First-principles data

compound  symmetry  system  theory  calculated VBM–CBM gap [eV]
Hf₂ZrNi₄Si₄  Immm  -  vdW-DF-cx  0.0
Ca3IrAl3Si2  P-62m  (10-10) surface, 5.9 Å film  rVV10  0.0
IrGeP  Pmn2₁  -  r2SCAN  0.2
TaSeTe  P3m1  two-dimensional structure, 1 layer thick  HISS  0.0
CaCu₂S₂  P-3m1  (11-20) surface, 15.4 Å thin film  HSE06  2.3
ordered Al₀.₅Ga₁.₅Se₃  Cm  -  HSE06  2.8
Ta5W4Zn  P4/mmm  (101) surface, 6.3 Å film  HSE06  0.0
Sr₂CuCrO₃S  P4/nmm  (100) surface, 9.7 Å thin film  HSE06  2.1
Ca2Mg3Au2Ga  Cm  (010) surface, 4.4 Å film  r2SCAN  0.0
La₃AuS₆  P-1  -  HISS+SOC  2.1
Ag₂Te₂Se  C2/m  (010) surface, 8.2 Å thin film  LDA  0.0
TiPdNiAu  I-4m2  (100) surface, 5.8 Å thin film  optB86b-vdW  0.0